Simulation summary

[rev-vdW-DF2//r2SCAN+rVV10] OH-terminated amorphous SiO2 (4.1 OH/nm²), reaction O-H* + O-Mo(NtBu)2(NMe2)* → (O)2Mo(NtBu)2* + HNMe2 (later ligand exchange; following O-H* + Mo(NtBu)2(NMe2)2 → O-Mo(NtBu)2(NMe2)* + HNMe2; the grafted Mo is bonded to one O of the surface), 1.45 nm² surface cell (remark: r2SCAN+rVV10 missed its lab check on barriers; may be largely strain; one patch of a glass that a learned potential made): activation barrier = 0.53 eV, reverse barrier (from the adsorbed products) = 0.49 eV, overall barrier (largest rise from any state to a later one, desorption included) = 0.70 eV
[ωB97M-V//r2SCAN+rVV10] Si(100)-(2×1), with one H on each dimer atom, etch step (*Ge)(*Si)(*SiH)SiF + HF(g) → (*Si)(*SiH)SiF2 + *GeH (HF breaking the Si-Ge back bond; Ge in place of one of the site's Si neighbours), 1.18 nm² cell (remark: r2SCAN+rVV10 missed its lab check on barriers): activation barrier (from the adsorbed state) = 1.67 eV, transition-state energy (relative to the separated reactants) = 1.31 eV, reverse barrier = 2.01 eV